Computed values

Compound & Space group & System & Method & Remark & Result \\
\hline
BaAlSiH & No. 156 & electron transport & r²SCAN + spin-orbit coupling & The undoped crystal's own electrons and holes change the coefficient by 10 μV/K or more up to 10¹⁸ per cm³ at 900 K, and the second set's often at heavier doping and lower temperature too. Those values hang on the gap, and on giving electrons and holes the same relaxation time. r2SCAN usually makes a gap too narrow. HSE06 gives these bands a gap of 1.18 eV & thermopower at 300 K for a doping level of 1e+18 cm⁻³ -554 μV K⁻¹; thermopower at 300 K for a doping level of 1e+19 cm⁻³ -356 μV K⁻¹; thermopower at 300 K for a doping level of 1e+20 cm⁻³ -165 μV K⁻¹; thermopower at 300 K for a doping level of 1e+21 cm⁻³ -37 μV K⁻¹ \\
Ba$_{2}$InSbS$_{5}$ & No. 36 & electron transport & HSE06 + spin-orbit coupling & - & thermopower at 300 K for a doping level of 1e+18 cm⁻³ -558 μV K⁻¹; thermopower at 300 K for a doping level of 1e+19 cm⁻³ -361 μV K⁻¹; thermopower at 300 K for a doping level of 1e+20 cm⁻³ -175 μV K⁻¹; thermopower at 300 K for a doping level of 1e+21 cm⁻³ -29 μV K⁻¹ \\
Ca3SeS2 & P-3m1 & holes & r²SCAN + spin-orbit coupling & - & thermopower at 300 K for a doping level of 1e+18 cm⁻³ 456 μV K⁻¹; thermopower at 300 K for a doping level of 1e+19 cm⁻³ 265 μV K⁻¹; thermopower at 300 K for a doping level of 1e+20 cm⁻³ 121 μV K⁻¹; thermopower at 300 K for a doping level of 1e+21 cm⁻³ 40 μV K⁻¹ \\
RuP$_{3}$ & No. 2 & hole-type charge carriers & r²SCAN + spin-orbit coupling & The undoped crystal's own electrons and holes change the coefficient by 10 μV/K or more up to 10¹⁸ per cm³ at 900 K, and the second set's often at heavier doping and lower temperature too. Those values hang on the gap, and on giving electrons and holes the same relaxation time. r2SCAN usually makes a gap too narrow. HSE06 gives these bands a gap of 1.91 eV & thermopower at 300 K for a doping level of 1e+18 cm⁻³ 600 μV K⁻¹; thermopower at 300 K for a doping level of 1e+19 cm⁻³ 404 μV K⁻¹; thermopower at 300 K for a doping level of 1e+20 cm⁻³ 223 μV K⁻¹; thermopower at 300 K for a doping level of 1e+21 cm⁻³ 87 μV K⁻¹ \\
Sr(H$_{2}$PO$_{2}$)$_{2}$ & No. 15 & hole-type charge carriers & r²SCAN + spin-orbit coupling & - & thermopower at 300 K for a doping level of 1e+18 cm⁻³ 701 μV K⁻¹; thermopower at 300 K for a doping level of 1e+19 cm⁻³ 503 μV K⁻¹; thermopower at 300 K for a doping level of 1e+20 cm⁻³ 309 μV K⁻¹; thermopower at 300 K for a doping level of 1e+21 cm⁻³ 138 μV K⁻¹ \\
Sr$_{2}$CaPN & No. 123 & electron transport & HSE06 + spin-orbit coupling & - & thermopower at 300 K for a doping level of 1e+18 cm⁻³ -315 μV K⁻¹; thermopower at 300 K for a doping level of 1e+19 cm⁻³ -138 μV K⁻¹; thermopower at 300 K for a doping level of 1e+20 cm⁻³ -42 μV K⁻¹ \\
ordered In$_{0.5}$Al$_{0.5}$Se & No. 15 & hole-type charge carriers & HSE06 + spin-orbit coupling & - & thermopower at 300 K for a doping level of 1e+18 cm⁻³ 442 μV K⁻¹; thermopower at 300 K for a doping level of 1e+19 cm⁻³ 249 μV K⁻¹; thermopower at 300 K for a doping level of 1e+20 cm⁻³ 92 μV K⁻¹; thermopower at 300 K for a doping level of 1e+21 cm⁻³ 29 μV K⁻¹ \\
Zn$_{2}$Ti$_{3}$O$_{8}$ & No. 12 & electron transport & r²SCAN + spin-orbit coupling & - & thermopower at 300 K for a doping level of 1e+18 cm⁻³ -569 μV K⁻¹; thermopower at 300 K for a doping level of 1e+19 cm⁻³ -372 μV K⁻¹; thermopower at 300 K for a doping level of 1e+20 cm⁻³ -188 μV K⁻¹; thermopower at 300 K for a doping level of 1e+21 cm⁻³ -68 μV K⁻¹ \\
Ca$_{2}$ZnN$_{2}$ & No. 139 & electron transport & HSE06 + spin-orbit coupling & - & thermopower at 300 K for a doping level of 1e+18 cm⁻³ -661 μV K⁻¹; thermopower at 300 K for a doping level of 1e+19 cm⁻³ -463 μV K⁻¹; thermopower at 300 K for a doping level of 1e+20 cm⁻³ -265 μV K⁻¹; thermopower at 300 K for a doping level of 1e+21 cm⁻³ -78 μV K⁻¹ \\
Cd(OH)Cl & No. 186 & hole-type charge carriers & HSE06 + spin-orbit coupling & - & thermopower at 300 K for a doping level of 1e+18 cm⁻³ 781 μV K⁻¹; thermopower at 300 K for a doping level of 1e+19 cm⁻³ 583 μV K⁻¹; thermopower at 300 K for a doping level of 1e+20 cm⁻³ 385 μV K⁻¹; thermopower at 300 K for a doping level of 1e+21 cm⁻³ 190 μV K⁻¹ \\
ScNbCo$_{2}$Bi$_{2}$ & No. 31 & electron transport & HSE06 + spin-orbit coupling & - & thermopower at 300 K for a doping level of 1e+18 cm⁻³ -612 μV K⁻¹; thermopower at 300 K for a doping level of 1e+19 cm⁻³ -416 μV K⁻¹; thermopower at 300 K for a doping level of 1e+20 cm⁻³ -228 μV K⁻¹; thermopower at 300 K for a doping level of 1e+21 cm⁻³ -75 μV K⁻¹ \\
CaHfGe$_{2}$O$_{7}$ & No. 5 & electron transport & HSE06 + spin-orbit coupling & - & thermopower at 300 K for a doping level of 1e+18 cm⁻³ -391 μV K⁻¹; thermopower at 300 K for a doping level of 1e+19 cm⁻³ -202 μV K⁻¹; thermopower at 300 K for a doping level of 1e+20 cm⁻³ -63 μV K⁻¹ \\
PbCl2-type ThS$_{2}$ & No. 62 & electron transport & HSE06 + spin-orbit coupling & - & thermopower at 300 K for a doping level of 1e+18 cm⁻³ -440 μV K⁻¹; thermopower at 300 K for a doping level of 1e+19 cm⁻³ -246 μV K⁻¹; thermopower at 300 K for a doping level of 1e+20 cm⁻³ -85 μV K⁻¹ \\
HgTeO$_{3}$ & No. 2 & electron transport & r²SCAN + spin-orbit coupling & - & thermopower at 300 K for a doping level of 1e+18 cm⁻³ -563 μV K⁻¹; thermopower at 300 K for a doping level of 1e+19 cm⁻³ -367 μV K⁻¹; thermopower at 300 K for a doping level of 1e+20 cm⁻³ -185 μV K⁻¹; thermopower at 300 K for a doping level of 1e+21 cm⁻³ -56 μV K⁻¹ \\
CaPdTeO$_{6}$ & No. 163 & hole-type charge carriers & HSE06 + spin-orbit coupling & The holes are so heavy that they may hop rather than move in bands, which the calculation assumes & thermopower at 300 K for a doping level of 1e+18 cm⁻³ 751 μV K⁻¹; thermopower at 300 K for a doping level of 1e+19 cm⁻³ 553 μV K⁻¹; thermopower at 300 K for a doping level of 1e+20 cm⁻³ 356 μV K⁻¹; thermopower at 300 K for a doping level of 1e+21 cm⁻³ 169 μV K⁻¹ \\
ilmenite-type ZnGeO$_{3}$ & No. 148 & hole-type charge carriers & HSE06 + spin-orbit coupling & - & thermopower at 300 K for a doping level of 1e+18 cm⁻³ 788 μV K⁻¹; thermopower at 300 K for a doping level of 1e+19 cm⁻³ 590 μV K⁻¹; thermopower at 300 K for a doping level of 1e+20 cm⁻³ 392 μV K⁻¹; thermopower at 300 K for a doping level of 1e+21 cm⁻³ 206 μV K⁻¹ \\